Simulation summary

formula; system; method; remark; G(reactant complex) − G(separated reactants) at 25 °C [kJ mol⁻¹]; Gibbs energy ΔG of the post-reactive complex relative to the reactants at infinite separation (25 °C) [kJ mol⁻¹]
Zr(OH)3-NHZr(OH)3 + OH⁻ reaction in water (Zr–N cleavage, cluster model of an oxidized Zr nitride surface); hydrolysis in 1 M etchant with 3 extra explicit solvent waters; PBE0-D3(BJ)/SMD//B3LYP-D4; "this method missed its lab check; includes the metal's uptake of water; the metal may hold too few waters; forms with a further bridge, which can be much lower, were left out"; -132.6; -167.4